When CC(C)O* → CCO* + C* on Ru(10-15) is calculated with r2SCAN+rVV10//rev-vdW-DF2 (remark: the same calculation in rev-vdW-DF2 missed its lab check), the activation barrier from the adsorbed reactant is 0.82 eV.
We ran RPBE//rev-vdW-DF2 on the reaction Mo(OH)Cl4* → MoOCl4* + H* on Mo(111) (remark: only an estimate, as no saddle converged; a reactant or product has no intact minimum; further bonds break past the saddle) and found that its activation barrier from the adsorbed reactant is 1.30 eV.